Simulation summary

Q: What does PET-OMat-S (machine-learned potential) give for Ga4N3As (Pmm2)?
A: The formation energy is -0.26 eV/atom.

Task: estimate the PBEsol result for Zr2MnTi3Nb3Au3 (Cmm2).
Answer: formation energy -0.21 eV/atom